Calculated properties

| Crystal | Space group | Theory | Result | measured |
|---|---|---|---|---|
| LuSi | Cmcm | r²SCAN | calculated density 8.45 g/cm3; energy relative to the most stable decomposition products -79 meV atom⁻¹; cohesive energy (E_coh) 5.33 eV atom⁻¹; Fermi-level density of states 0.42 per eV per atom | density 8.461 g/cm³ (X-ray) |
| tetragonal La16VCu15Sb32 | I-42m, No. 121 | r²SCAN+rVV10 | calculated density 7.43 g/cm3; energy relative to the most stable decomposition products 11 meV atom⁻¹; cohesive energy (E_coh) 4.34 eV atom⁻¹; Fermi-level density of states 0.30 per eV per atom | - |
| NaBa2IO6 | Fm-3m | r²SCAN | calculated density 5.97 g/cm3; energy relative to the most stable decomposition products -81 meV atom⁻¹; cohesive energy (E_coh) 4.36 eV atom⁻¹ | - |
| orthorhombic TiNb2B4 | Immm, No. 71 | GGA-PBEsol | calculated density 6.55 g/cm3; energy relative to the most stable decomposition products 17 meV atom⁻¹; Fermi-level density of states 0.19 per eV per atom | - |
| monoclinic In3AsSe6 | Pm, No. 6 | r²SCAN+rVV10 | calculated density 5.92 g/cm3; energy relative to the most stable decomposition products 6 meV atom⁻¹; cohesive energy (E_coh) 3.24 eV atom⁻¹ | - |
| orthorhombic Sc2W3O12 | - | r²SCAN | calculated density 4.43 g/cm3; energy relative to the most stable decomposition products -8 meV atom⁻¹; cohesive energy (E_coh) 6.68 eV atom⁻¹ | density 4440 kg/m³, or 4.44 g/cm³ |
| DyTcFe | Imma | r²SCAN | calculated density 10.03 g/cm3; energy relative to the most stable decomposition products 14 meV atom⁻¹; Fermi-level density of states 0.76 per eV per atom | - |
| orthorhombic SmNiZn2 | Cmcm, No. 63 | r²SCAN | calculated density 8.18 g/cm3; energy relative to the most stable decomposition products -9 meV atom⁻¹; Fermi-level density of states 0.44 per eV per atom | - |
| cubic K3SbSe4 | I-43m, No. 217 | r²SCAN+rVV10 | calculated density 3.70 g/cm3; energy relative to the most stable decomposition products -29 meV atom⁻¹; cohesive energy (E_coh) 3.07 eV atom⁻¹ | - |
| monoclinic Sc4SbS3 | C2/m, No. 12 | r²SCAN+rVV10 | calculated density 4.27 g/cm3; energy relative to the most stable decomposition products 72 meV atom⁻¹; cohesive energy (E_coh) 5.45 eV atom⁻¹; Fermi-level density of states 0.48 per eV per atom | - |
| La2Mn2Ge2N | C2/m | r²SCAN | calculated density 6.61 g/cm3; energy relative to the most stable decomposition products -5 meV atom⁻¹; cohesive energy (E_coh) 4.75 eV atom⁻¹; Fermi-level density of states 0.23 per eV per atom | - |
| tetragonal LaSb | P4/mmm, No. 123 | r²SCAN+rVV10 | calculated density 7.22 g/cm3; energy relative to the most stable decomposition products 285 meV atom⁻¹; cohesive energy (E_coh) 4.75 eV atom⁻¹; Fermi-level density of states 0.34 per eV per atom | LaSb (Fm-3m): cohesive energy 913 kJ/mol, or 4.73 eV per atom (heats of formation) |